Formula; System; Functional; Remark; Result
the aqueous oxidation of the Si-H bond of SiH(GeH3)2-H (a cluster model of SiGe) by H2SO5; 3 further explicit waters, etchant at 1 mol/L, its parts already together, one-step oxidation; ωB97M-V/SMD//B3LYP-D4; this method missed its lab check; "electronic energy of the reactant complex relative to the separated reactants -20.3 kJ/mol; electronic energy of the product complex relative to the separated reactants -458.4 kJ/mol"
protonolysis reaction GeH(OH)₃(g) + H₂O(g) → Ge(OH)₄(g) + H₂(g); -; transition-state theory with Eckart tunneling on ωB97M-V//ωB97X-D3(BJ); this method missed its lab check on rates; "log10 of the rate constant in cm³ molecule⁻¹ s⁻¹ (100 °C, high-pressure limit) -35.2; log10 of the rate constant in cm³ molecule⁻¹ s⁻¹ (200 °C, high-pressure limit) -30.9; log10 of the rate constant in cm³ molecule⁻¹ s⁻¹ (300 °C, high-pressure limit) -28.0; log10 of the rate constant in cm³ molecule⁻¹ s⁻¹ (400 °C, high-pressure limit) -26.0"
atomic F on mixed-terminated (Al/Ir) IrAl(110) pre-dosed with 11.7 F per nm²; 1.02 nm² cell; r²SCAN+rVV10//rev-vdW-DF2; "the same calculation in rev-vdW-DF2 missed its lab check on clean surfaces; the surface itself rearranges; the layer rearranges into a lower form than its reference; an adsorbed state may be short-lived; the layer has a lower arrangement that the search missed; may include a further rebuilding of the surface"; "adsorption energy (negative if bound) -4.56 eV; change in adsorption energy from the clean surface (positive if weaker) -0.28 eV"
La₂O₃(0001) (hexagonal phase, clean surface); F atom (bonded to 2 La of the surface) of reacted F2 (split into 2 × F (on La)), coverage 0.83 per nm²; HSE06 ΔSCF on r²SCAN+rVV10 geometries; "not checked against measurements; other products may be lower; a little less sure, as it converged slowly"; core-level F 1s binding-energy shift (relative to F bonded to F in gaseous F2) -8.55 eV